Computed values

C4 Hf1 Si4 Sn1 in Cm, +1.5% (001) biaxial strain by DFT (r2SCAN) -> first-shell Si bond distance (max.) 1.951 Å, strain along the (001) plane normal -1.008 %
Ir2 Np1 Si2 in P4/nmm, +2.25% strain along [001], no Poisson relaxation by DFT (PBEsol) (remark: not the ground state) -> net spin moment 0.70 μB/atom
Al1 Fe6 Ge1 in P-6m2, ferromagnetic by DFT (PBEsol) -> bulk elastic modulus 182 GPa
Br1 H1 I1 In1 in P3m1 by r2SCAN+D3(BJ) -> calculated band gap E_g 0.00 eV
C10H6Br2AgI4N2 in P-1, at p = 1 GPa by DFT-LDA (remark: doubtful: the average over energy may be far from the value at the Fermi level itself, and can even change the other way) -> density of states N(E) averaged over approximately E_F ± 0.4 eV 0.117 states/eV per atom
B3 Nb1 in R-3m by DFT-LDA -> density of states N(E) averaged over approximately E_F ± 0.2 eV 0.098 states/eV per atom
Cd8 Se1 Te7 in Pmm2 by DFT (PBEsol) -> directionally averaged hole effective mass (harmonic mean) 0.136 mₑ
La1 O6 Sr2 Ta1 in R-3 by HLE17 -> directionally averaged hole effective mass (harmonic mean) 2.843 mₑ
Al2 Ni1 W3 in C2, at p = 8 GPa by HSEsol -> calculated band gap E_g 0.00 eV
Nb2MoAl7Co in Cm by DFT (r2SCAN) -> formation energy per atom -0.29 eV/atom
ramsdellite TiO2 in Pnma, -2.4% uniaxial strain along [001] by hybrid DFT (HSE06) -> calculated min. direct gap 4.277 eV, strain energy per atom 1.611 meV/atom, stress along the uniaxial loading direction (positive for tension) -1.950 GPa; vs experiment: unstrained TiO2 (anatase, I41/amd): smallest direct gap = 3.5 eV
Fe1 Si2 Ta2 in P4/mbm, at p = 6 GPa by r2SCANh (remark: doubtful) -> calculated band gap E_g 0.37 eV
Rb2TiWN4 in I-4, -1% biaxial strain in the (001) plane by hybrid DFT (HSE06) -> a-axis length 5.864 Å, lattice parameter c 8.590 Å, crystallographic density D_x 5.157 g cm⁻³, average nearest-neighbour interatomic distance 2.162 Å, min. W–1NN distance 1.850 Å, first-shell W bond distance (max.) 1.850 Å
Mn3FePd4 in P4/mmm by DFT (PBEsol) (remark: not the ground state) -> crystallographic density D_x 9.525 g cm⁻³, average nearest-neighbour interatomic distance 2.658 Å, a-axis length 2.835 Å, lattice parameter c 14.01 Å, average first-shell bond length around the Pd site 2.768 Å
Ir1 Mo2 O8 W1 in P2/m by PBEsol+DMFT -> maximum dynamically screened moment of a d shell in the paramagnetic state 0.491 μ_B, largest instantaneous d-shell moment m_inst 1.707 μ_B, quasiparticle mass enhancement factor m*/m_b 1.510
Al1 As1 Ga1 P1 in P3m1, +1.5% (0001) biaxial strain by DD-PBE0 -> calculated band gap E_g 1.48 eV